Calculated properties

Mn2RhGa (P4/mmm) by PBEsol -> average volume per atom 13 Å3/atom
orthorhombic Sr$_{2}$TiPbO$_{6}$ (Amm2, #38) by PBE -> formation energy per atom -2.3 eV atom⁻¹